Simulation summary

crystal  system  theory  remark  adsorption energy of both molecules together, before reaction, negative if bound [eV]  E_rxn (separated products vs. separated reactants) [eV]  reaction energy for the lowest-energy site found, between separated reactants and separated products [eV]  pre-desorption reaction energy, from separated reactants to adsorbed products [eV]  total desorption energy of the two gaseous products [eV]
α-cristobalite SiO2(101) with 4.9 single silanols per nm²  reaction O-InMe2* + H2O + H2O → O-InMe(OH)* + CH4 + H2O (co-reactant's ligand exchange; following O-H* + InMe3 → O-InMe2* + CH4; the grafted In is bonded to one O and one OH of the surface), 1.63 nm² cell  RPBE//r2SCAN+rVV10  not checked against measurements  -0.60  -0.87  -0.98  -1.31  0.43